DFT results

Crystal  Symmetry  Case  Functional  Average displacement of first-nearest-neighbor atoms away from the defect site [Å]  Maximum host-atom displacement [Å]
Co3InSnS2  #166  neutral S-on-In antisite (SIn), 28 atoms per supercell  DFT (PBEsol)  -0.327  0.363